Relaxed structures from a DFT study of an ordered alloy with F on 1 of 8 N sites in TiN (Fm-3m); neutral Ti8N7F cell of symmetry Fm-3m, in tension along [100]

They can include metastable forms, forms that only their symmetry keeps from distorting, and reference structures, such as a clean host or a free molecule. Many lattices were held, and may come from another functional.

The crystal with its guest (Ti8N7F), relaxed in r2SCAN with the lattice free:
{"group": "Fm-3m", "cell": {"a": 8.54}, "sites": [["F", "4a", 0, 0, 0], ["N", "4b", 0, 0, 0.5], ["N", "24d", 0, 0.25, 0.25], ["Ti", "8c", 0.25, 0.25, 0.25], ["Ti", "24e", 0, 0, 0.2681]]}

The crystal with its guest (Ti8N7F), relaxed in r2SCAN with its tensile strain held at 1% and its other strains free:
{"group": "I4/mmm", "cell": {"a": 6.027, "c": 8.625}, "sites": [["F", "2a", 0, 0, 0], ["N", "2b", 0, 0, 0.5], ["N", "4c", 0, 0.5, 0], ["N", "8f", 0.25, 0.25, 0.25], ["Ti", "4d", 0, 0.5, 0.25], ["Ti", "4e", 0, 0, 0.2693], ["Ti", "8h", 0.2324, 0.2324, 0.5]]}

The crystal with its guest (Ti8N7F), relaxed in r2SCAN with its tensile strain held at 2.5% and its other strains free:
{"group": "I4/mmm", "cell": {"a": 6.01, "c": 8.753}, "sites": [["F", "2a", 0, 0, 0], ["N", "2b", 0, 0, 0.5], ["N", "4c", 0, 0.5, 0], ["N", "8f", 0.25, 0.25, 0.25], ["Ti", "4d", 0, 0.5, 0.25], ["Ti", "4e", 0, 0, 0.2713], ["Ti", "8h", 0.2329, 0.2329, 0.5]]}

The crystal with its guest (Ti8N7F), relaxed in r2SCAN with its tensile strain held at 5% and its other strains free:
{"group": "I4/mmm", "cell": {"a": 5.985, "c": 8.967}, "sites": [["F", "2a", 0, 0, 0], ["N", "2b", 0, 0, 0.5], ["N", "4c", 0, 0.5, 0], ["N", "8f", 0.25, 0.25, 0.25], ["Ti", "4d", 0, 0.5, 0.25], ["Ti", "4e", 0, 0, 0.2749], ["Ti", "8h", 0.2337, 0.2337, 0.5]]}

The crystal with its guest (Ti8N7F), relaxed in r2SCAN with its tensile strain held at 7.5% and its other strains free:
{"group": "I4/mmm", "cell": {"a": 5.961, "c": 9.18}, "sites": [["F", "2a", 0, 0, 0], ["N", "2b", 0, 0, 0.5], ["N", "4c", 0, 0.5, 0], ["N", "8f", 0.25, 0.25, 0.25], ["Ti", "4d", 0, 0.5, 0.25], ["Ti", "4e", 0, 0, 0.2778], ["Ti", "8h", 0.2342, 0.2342, 0.5]]}

The crystal with its guest (Ti8N7F), relaxed in r2SCAN with its tensile strain held at 10% and its other strains free:
{"group": "I4/mmm", "cell": {"a": 5.937, "c": 9.394}, "sites": [["F", "2a", 0, 0, 0], ["N", "2b", 0, 0, 0.5], ["N", "4c", 0, 0.5, 0], ["N", "8f", 0.25, 0.25, 0.25], ["Ti", "4d", 0, 0.5, 0.25], ["Ti", "4e", 0, 0, 0.2806], ["Ti", "8h", 0.2345, 0.2345, 0.5]]}

The crystal with its guest (Ti8N7F), relaxed in r2SCAN with its tensile strain held at 15% and its other strains free:
{"group": "I4/mmm", "cell": {"a": 5.888, "c": 9.821}, "sites": [["F", "2a", 0, 0, 0], ["N", "2b", 0, 0, 0.5], ["N", "4c", 0, 0.5, 0], ["N", "8f", 0.25, 0.25, 0.25], ["Ti", "4d", 0, 0.5, 0.25], ["Ti", "4e", 0, 0, 0.2848], ["Ti", "8h", 0.2348, 0.2348, 0.5]]}

The crystal with its guest (Ti8N7F), relaxed in r2SCAN with its tensile strain held at 17.5% and its other strains free:
{"group": "I4/mmm", "cell": {"a": 5.866, "c": 10.034}, "sites": [["F", "2a", 0, 0, 0], ["N", "2b", 0, 0, 0.5], ["N", "4c", 0, 0.5, 0], ["N", "8f", 0.25, 0.25, 0.25], ["Ti", "4d", 0, 0.5, 0.25], ["Ti", "4e", 0, 0, 0.2867], ["Ti", "8h", 0.235, 0.235, 0.5]]}

The crystal with its guest (Ti8N7F), relaxed in r2SCAN with its tensile strain held at 12.5% and its other strains free:
{"group": "I4/mmm", "cell": {"a": 5.912, "c": 9.607}, "sites": [["F", "2a", 0, 0, 0], ["N", "2b", 0, 0, 0.5], ["N", "4c", 0, 0.5, 0], ["N", "8f", 0.25, 0.25, 0.25], ["Ti", "4d", 0, 0.5, 0.25], ["Ti", "4e", 0, 0, 0.2829], ["Ti", "8h", 0.2347, 0.2347, 0.5]]}

The crystal with its guest (Ti8N7F), relaxed in PBEsol with the lattice free:
{"group": "Fm-3m", "cell": {"a": 8.484}, "sites": [["F", "4b", 0, 0, 0.5], ["N", "4a", 0, 0, 0], ["N", "24d", 0, 0.25, 0.25], ["Ti", "8c", 0.25, 0.25, 0.25], ["Ti", "24e", 0, 0, 0.2324]]}

The crystal with its guest (Ti8N7F), relaxed in PBEsol with its tensile strain held at 1% and its other strains free:
{"group": "I4/mmm", "cell": {"a": 5.988, "c": 8.568}, "sites": [["F", "2a", 0, 0, 0], ["N", "2b", 0, 0, 0.5], ["N", "4c", 0, 0.5, 0], ["N", "8f", 0.25, 0.25, 0.25], ["Ti", "4d", 0, 0.5, 0.25], ["Ti", "4e", 0, 0, 0.2689], ["Ti", "8h", 0.2328, 0.2328, 0.5]]}

The crystal with its guest (Ti8N7F), relaxed in PBEsol with its tensile strain held at 2.5% and its other strains free:
{"group": "I4/mmm", "cell": {"a": 5.973, "c": 8.696}, "sites": [["F", "2a", 0, 0, 0], ["N", "2b", 0, 0, 0.5], ["N", "4c", 0, 0.5, 0], ["N", "8f", 0.25, 0.25, 0.25], ["Ti", "4d", 0, 0.5, 0.25], ["Ti", "4e", 0, 0, 0.2708], ["Ti", "8h", 0.2333, 0.2333, 0.5]]}

The crystal with its guest (Ti8N7F), relaxed in PBEsol with its tensile strain held at 5% and its other strains free:
{"group": "I4/mmm", "cell": {"a": 5.949, "c": 8.908}, "sites": [["F", "2a", 0, 0, 0], ["N", "2b", 0, 0, 0.5], ["N", "4c", 0, 0.5, 0], ["N", "8f", 0.25, 0.25, 0.25], ["Ti", "4d", 0, 0.5, 0.25], ["Ti", "4e", 0, 0, 0.2742], ["Ti", "8h", 0.2342, 0.2342, 0.5]]}

The crystal with its guest (Ti8N7F), relaxed in PBEsol with its tensile strain held at 7.5% and its other strains free:
{"group": "I4/mmm", "cell": {"a": 5.926, "c": 9.12}, "sites": [["F", "2a", 0, 0, 0], ["N", "2b", 0, 0, 0.5], ["N", "4c", 0, 0.5, 0], ["N", "8f", 0.25, 0.25, 0.25], ["Ti", "4d", 0, 0.5, 0.25], ["Ti", "4e", 0, 0, 0.2775], ["Ti", "8h", 0.2349, 0.2349, 0.5]]}

The crystal with its guest (Ti8N7F), relaxed in PBEsol with its tensile strain held at 10% and its other strains free:
{"group": "I4/mmm", "cell": {"a": 5.902, "c": 9.332}, "sites": [["F", "2a", 0, 0, 0], ["N", "2b", 0, 0, 0.5], ["N", "4c", 0, 0.5, 0], ["N", "8f", 0.25, 0.25, 0.25], ["Ti", "4d", 0, 0.5, 0.25], ["Ti", "4e", 0, 0, 0.2803], ["Ti", "8h", 0.2353, 0.2353, 0.5]]}

The crystal with its guest (Ti8N7F), relaxed in PBEsol with its tensile strain held at 15% and its other strains free:
{"group": "I4/mmm", "cell": {"a": 5.854, "c": 9.756}, "sites": [["F", "2a", 0, 0, 0], ["N", "2b", 0, 0, 0.5], ["N", "4c", 0, 0.5, 0], ["N", "8f", 0.25, 0.25, 0.25], ["Ti", "4d", 0, 0.5, 0.25], ["Ti", "4e", 0, 0, 0.2846], ["Ti", "8h", 0.2356, 0.2356, 0.5]]}

The crystal with its guest (Ti8N7F), relaxed in PBEsol with its tensile strain held at 17.5% and its other strains free:
{"group": "I4/mmm", "cell": {"a": 5.831, "c": 9.968}, "sites": [["F", "2a", 0, 0, 0], ["N", "2b", 0, 0, 0.5], ["N", "4c", 0, 0.5, 0], ["N", "8f", 0.25, 0.25, 0.25], ["Ti", "4d", 0, 0.5, 0.25], ["Ti", "4e", 0, 0, 0.2863], ["Ti", "8h", 0.2356, 0.2356, 0.5]]}

The crystal with its guest (Ti8N7F), relaxed in PBEsol with its tensile strain held at 12.5% and its other strains free:
{"group": "I4/mmm", "cell": {"a": 5.877, "c": 9.544}, "sites": [["F", "2a", 0, 0, 0], ["N", "2b", 0, 0, 0.5], ["N", "4c", 0, 0.5, 0], ["N", "8f", 0.25, 0.25, 0.25], ["Ti", "4d", 0, 0.5, 0.25], ["Ti", "4e", 0, 0, 0.2825], ["Ti", "8h", 0.2354, 0.2354, 0.5]]}

The crystal with its guest (Ti8N7F), relaxed in RPBE with the lattice free:
{"group": "Fm-3m", "cell": {"a": 8.637}, "sites": [["F", "4a", 0, 0, 0], ["N", "4b", 0, 0, 0.5], ["N", "24d", 0, 0.25, 0.25], ["Ti", "8c", 0.25, 0.25, 0.25], ["Ti", "24e", 0, 0, 0.2688]]}

The crystal with its guest (Ti8N7F), relaxed in RPBE with its tensile strain held at 1% and its other strains free:
{"group": "I4/mmm", "cell": {"a": 6.095, "c": 8.724}, "sites": [["F", "2a", 0, 0, 0], ["N", "2b", 0, 0, 0.5], ["N", "4c", 0, 0.5, 0], ["N", "8f", 0.25, 0.25, 0.25], ["Ti", "4d", 0, 0.5, 0.25], ["Ti", "4e", 0, 0, 0.2701], ["Ti", "8h", 0.2316, 0.2316, 0.5]]}

The crystal with its guest (Ti8N7F), relaxed in RPBE with its tensile strain held at 2.5% and its other strains free:
{"group": "I4/mmm", "cell": {"a": 6.078, "c": 8.853}, "sites": [["F", "2a", 0, 0, 0], ["N", "2b", 0, 0, 0.5], ["N", "4c", 0, 0.5, 0], ["N", "8f", 0.25, 0.25, 0.25], ["Ti", "4d", 0, 0.5, 0.25], ["Ti", "4e", 0, 0, 0.272], ["Ti", "8h", 0.2321, 0.2321, 0.5]]}

The crystal with its guest (Ti8N7F), relaxed in RPBE with its tensile strain held at 5% and its other strains free:
{"group": "I4/mmm", "cell": {"a": 6.052, "c": 9.069}, "sites": [["F", "2a", 0, 0, 0], ["N", "2b", 0, 0, 0.5], ["N", "4c", 0, 0.5, 0], ["N", "8f", 0.25, 0.25, 0.25], ["Ti", "4d", 0, 0.5, 0.25], ["Ti", "4e", 0, 0, 0.2753], ["Ti", "8h", 0.2328, 0.2328, 0.5]]}

The crystal with its guest (Ti8N7F), relaxed in RPBE with its tensile strain held at 7.5% and its other strains free:
{"group": "I4/mmm", "cell": {"a": 6.027, "c": 9.285}, "sites": [["F", "2a", 0, 0, 0], ["N", "2b", 0, 0, 0.5], ["N", "4c", 0, 0.5, 0], ["N", "8f", 0.25, 0.25, 0.25], ["Ti", "4d", 0, 0.5, 0.25], ["Ti", "4e", 0, 0, 0.2783], ["Ti", "8h", 0.2334, 0.2334, 0.5]]}

The crystal with its guest (Ti8N7F), relaxed in RPBE with its tensile strain held at 10% and its other strains free:
{"group": "I4/mmm", "cell": {"a": 6.001, "c": 9.501}, "sites": [["F", "2a", 0, 0, 0], ["N", "2b", 0, 0, 0.5], ["N", "4c", 0, 0.5, 0], ["N", "8f", 0.25, 0.25, 0.25], ["Ti", "4d", 0, 0.5, 0.25], ["Ti", "4e", 0, 0, 0.2808], ["Ti", "8h", 0.2336, 0.2336, 0.5]]}

The crystal with its guest (Ti8N7F), relaxed in RPBE with its tensile strain held at 15% and its other strains free:
{"group": "I4/mmm", "cell": {"a": 5.949, "c": 9.933}, "sites": [["F", "2a", 0, 0, 0], ["N", "2b", 0, 0, 0.5], ["N", "4c", 0, 0.5, 0], ["N", "8f", 0.25, 0.25, 0.25], ["Ti", "4d", 0, 0.5, 0.25], ["Ti", "4e", 0, 0, 0.2849], ["Ti", "8h", 0.2339, 0.2339, 0.5]]}

The crystal with its guest (Ti8N7F), relaxed in RPBE with its tensile strain held at 17.5% and its other strains free:
{"group": "I4/mmm", "cell": {"a": 5.926, "c": 10.149}, "sites": [["F", "2a", 0, 0, 0], ["N", "2b", 0, 0, 0.5], ["N", "4c", 0, 0.5, 0], ["N", "8f", 0.25, 0.25, 0.25], ["Ti", "4d", 0, 0.5, 0.25], ["Ti", "4e", 0, 0, 0.2866], ["Ti", "8h", 0.2342, 0.2342, 0.5]]}

The crystal with its guest (Ti8N7F), relaxed in RPBE with its tensile strain held at 12.5% and its other strains free:
{"group": "I4/mmm", "cell": {"a": 5.974, "c": 9.717}, "sites": [["F", "2a", 0, 0, 0], ["N", "2b", 0, 0, 0.5], ["N", "4c", 0, 0.5, 0], ["N", "8f", 0.25, 0.25, 0.25], ["Ti", "4d", 0, 0.5, 0.25], ["Ti", "4e", 0, 0, 0.283], ["Ti", "8h", 0.2338, 0.2338, 0.5]]}
